{"formula": "(100) Ga2 La1 Sc2 surface", "sg": "I4/mmm", "case": "8.8 Å film", "xc": "r2SCAN", "specific surface energy [J m-2]": 1.28}
{"formula": "Sc5SiS4", "sg": "I4/m", "xc": "PBEsol", "remark": "without LO-TO splitting", "highest optical phonon frequency at Γ [cm-1]": 397}
{"formula": "(10-10) Mg2 Rh1 Si1 surface", "sg": "P63/mmc", "case": "10.8 Å film", "xc": "rev-vdW-DF2", "remark": "doubtful", "density of electronic states g(E) within roughly 0.2 eV on either side of the Fermi level [states/eV per atom]": 0.406}
{"formula": "Ca3Mg2In3", "sg": "Immm", "xc": "r2SCAN+D3(BJ)+SOC", "remark": "doubtful: it includes the strain energy of another functional's geometry", "heat of formation [eV atom⁻¹]": -0.41}